Computed values

Compound & Space group & System & Method & Calculated E_gap [eV] \\
\hline
Zn₃BeN₂O & P4/mmm & - & HSE06 & 0.00 \\
Ba₂CaMoO₆ & C2/m & - & HSE06 & 3.63 \\
PtZrMoSe₆ & P3m1 & - & rVV10 & 0.00 \\
GaIn₃N₃As & P3m1 & - & PBEsol & 0.00 \\
Nb₃GeN & Cmcm & using the V₃GeN cell parameters & HSE06 & 0.00 \\
MgMn₂Pt₉ & P4/mmm & - & HISS & 0.00 \\
Sc₂PdSi₂ & C2/m & +2.4% axial strain along [001] at fixed cross-section & PBEsol & 0.00 \\
VMo3S7Se & Cm & -1% uniaxial strain along [001] & r2SCAN & 0.00 \\